Ca$_{2}$BiSbO$_{6}$ in #148 by MACE-MPA-0+D3(BJ) (machine-learned potential) -> elastic modulus C$_{44}$ 55.62 GPa, ν$_{VRH}$ 0.303
HfNb$_{2}$Mo$_{8}$ (001) in #12, thickness t = 6.9 Å by PBEsol -> specific surface energy 3.34 J/m2
AuCu$_{2}$GeTe$_{4}$ in #121, bromine-on-tellurium substitution, 1 of 16 replaced by r2SCAN -> energy of substitution -0.23 eV
Ba2Sn2S5O in I4/mmm by MN15-L (remark: doubtful) -> DOS near E$_{F}$ (about ±0.4 eV) 0.311 states/eV per atom
ordered W$_{0.5}$Mo$_{0.5}$Rh in #139, neutral molybdenum antisite on the tungsten site, pure-element reservoirs, 32-atom supercell by HSE06 (remark: doubtful: it includes the strain energy of another functional's geometry) -> ΔE$_{f}$ 0.03 eV
ordered PbS$_{0.25}$Te$_{0.75}$ in #12 by PBEsol -> E$_{form}$ -0.40 eV/atom
Pt$_{4}$Cu$_{5}$ (100) in #139, thickness t = 7.9 Å by r2SCAN (remark: doubtful) -> DOS near E$_{F}$ (about ±0.2 eV) 0.670 states/eV per atom
L12 Fe$_{3}$Ga in #221, ruthenium-on-iron substitution, 1 of 24 replaced by HSE12 -> DOS near E$_{F}$ (about ±0.4 eV) 0.330 states/eV per atom, spin polarization ratio near the Fermi energy -30.45 %, total magnetic moment per cell 63.65 μ_B, largest local magnetic moment (spin contribution) 3.019 μ_B
(001)-oriented IrK2Cl2Br4 surface in C2/m, 11.7 Å slab by r2SCAN -> mean NN distance 2.598 Å, slab thickness between the outermost nuclei 8.825 Å, shortest interatomic contact 2.317 Å
MgNb$_{2}$Ir$_{3}$ (110) in #123, thickness t = 6.2 Å by r2SCAN+SOC -> DOS near E$_{F}$ (about ±0.2 eV) 0.657 states/eV per atom
ordered Sn$_{0.375}$Si$_{0.125}$Ge$_{0.5}$ in #38, neutral germanium antisite on the tin site (next to 2 Ge and 2 Sn), 32 atoms/cell by r2SCAN -> mean radial displacement of the defect's first coordination shell (positive outward) -0.126 Å, maximum atomic displacement in the host lattice 0.138 Å
Ru4Cu3O12 in Im-3, N substituting for O, 1 in 24 by MACE-MPA-0 (machine-learned potential) -> energy of substitution 2.65 eV